First-principles data

compound, symmetry, method, D_calc [g cm⁻³], E_hull (compound itself excluded from the hull) [meV per atom], DOS at EF [per eV per atom]
hexagonal intermetallic TmNi2Sn, P6_3/mmc, DFT-r2SCAN, 9.92, 6, 0.55